Q: What does HISS give for O vacancy in low-density a-InGaZnO4 (density 5.53 g/cm³) (mean over sites) (remark: a learned potential made the glass; not checked against measurements; in r2SCAN it would probably ionise first at most sites; a larger cell would probably lower r2SCAN's barrier at most sites)?
A: The minimum single-hop barrier for vacancy migration, q = 0 is 2.17 eV.